Simulation summary

crystal & space group & case & functional & result \\
\hline
UIrSi$_{3}$ & #107 & platinum substitutional on iridium (Pt$_{\mathrm{Ir}}$), substituted fraction x = 1/5 & PBEsol & a 4.131 angstrom; cell parameter along the c axis 9.670 angstrom; average nearest-neighbor distance at the 5-coordinate dopant site 2.360 angstrom; atomic volume change ΔΩ/Ω$_{0}$ 0.259 % \\
chalcopyrite CdGeAs$_{2}$ & - & zinc substitutional on cadmium (Zn$_{\mathrm{Cd}}$), substituted fraction x = 1/10 & r²SCAN & a 5.947 angstrom; cell parameter along the c axis 11.30 angstrom; average nearest-neighbor distance at the 4-coordinate dopant site 2.498 angstrom; atomic volume change ΔΩ/Ω$_{0}$ -1.085 % \\
Mg$_{5}$LaAg$_{4}$ & #123 & - & r²SCAN & a 3.310 angstrom; cell parameter along the c axis 18.58 angstrom \\
ordered Hf$_{0.75}$Zr$_{2.25}$O & #155 & sulfur substitutional on oxygen (S$_{\mathrm{O}}$) (next to 3 Hf and 3 Zr), substituted fraction x = 1/8 & r²SCAN & a 5.663 angstrom; cell parameter along the c axis 31.51 angstrom; average nearest-neighbor distance at the 6-coordinate dopant site 2.448 angstrom; atomic volume change ΔΩ/Ω$_{0}$ 2.619 % \\
ordered Cd$_{0.8}$Zn$_{0.2}$S$_{0.2}$Se$_{0.8}$ & #160 & - & HSE06 & a 4.240 angstrom; cell parameter along the c axis 52.19 angstrom; density ρ 5.291 g cm⁻³; avg. NN distance r$_{NN}$ 2.567 angstrom; closest atom–atom distance 2.465 angstrom \\
RbKZnGe & #38 & - & r²SCAN & a 6.236 angstrom; lattice constant b 10.72 angstrom; cell parameter along the c axis 7.871 angstrom \\
CePt$_{2}$ & #227 & cobalt substitutional on platinum (Co$_{\mathrm{Pt}}$), substituted fraction x = 1/16 & PBEsol & a 7.608 angstrom; average nearest-neighbor distance at the 6-coordinate dopant site 2.615 angstrom; atomic volume change ΔΩ/Ω$_{0}$ -1.438 % \\
Hf$_{2}$Ni$_{12}$P$_{7}$ & #174 & tungsten substitutional on hafnium (W$_{\mathrm{Hf}}$) (18-fold site), substituted fraction x = 1/4 & r²SCAN & a 8.927 angstrom; cell parameter along the c axis 3.516 angstrom; average nearest-neighbor distance at the 18-coordinate dopant site 2.902 angstrom; atomic volume change ΔΩ/Ω$_{0}$ -1.014 % \\
NbRu2Al & Fm-3m & Ti substituting for Al, 1 in 8 & r²SCAN & a 6.165 angstrom; average nearest-neighbor distance at the 8-coordinate dopant site 2.655 angstrom; atomic volume change ΔΩ/Ω$_{0}$ 0.419 % \\
Cd3HgZn2Se6 & Cm & - & HSE06 & a 15.66 angstrom; lattice constant b 4.233 angstrom; cell parameter along the c axis 10.16 angstrom \\
Ba$_{4}$Sr$_{5}$Ir & #139 & - & r²SCAN & a 13.33 angstrom; cell parameter along the c axis 6.113 angstrom \\
ordered Cd$_{0.5}$Zn$_{0.5}$S$_{0.875}$Se$_{0.125}$ & #156 & indium substitutional on zinc (In$_{\mathrm{Zn}}$) (site 3 of 4), substituted fraction x = 1/12 & r²SCAN & a 4.025 angstrom; cell parameter along the c axis 26.46 angstrom; average nearest-neighbor distance at the 4-coordinate dopant site 2.665 angstrom; atomic volume change ΔΩ/Ω$_{0}$ 1.694 % \\
SrMg$_{2}$PtIn & #107 & silver substitutional on indium (Ag$_{\mathrm{In}}$), substituted fraction x = 1/5 & r²SCAN & a 4.411 angstrom; cell parameter along the c axis 12.56 angstrom; average nearest-neighbor distance at the 5-coordinate dopant site 2.880 angstrom; atomic volume change ΔΩ/Ω$_{0}$ -1.222 % \\
ordered Mg$_{0.5}$Zn$_{0.5}$Sc & #99 & - & r²SCAN & a 3.160 angstrom; cell parameter along the c axis 8.442 angstrom \\
Cs$_{2}$Pt$_{3}$S$_{4}$ & #69 & tellurium substitutional on sulfur (Te$_{\mathrm{S}}$), substituted fraction x = 1/16 & r²SCAN & a 6.486 angstrom; lattice constant b 11.07 angstrom; cell parameter along the c axis 14.03 angstrom; average nearest-neighbor distance at the 3-coordinate dopant site 2.618 angstrom; atomic volume change ΔΩ/Ω$_{0}$ 1.952 % \\
Mg$_{2}$Pb$_{5}$S$_{4}$Se$_{3}$ & #8 & phosphorus substitutional on selenium (P$_{\mathrm{Se}}$) (site 2 of 3), substituted fraction x = 1/9 & r²SCAN & a 7.098 angstrom; lattice constant b 4.098 angstrom; cell parameter along the c axis 24.27 angstrom; average nearest-neighbor distance at the 6-coordinate dopant site 2.810 angstrom; atomic volume change ΔΩ/Ω$_{0}$ -0.649 % \\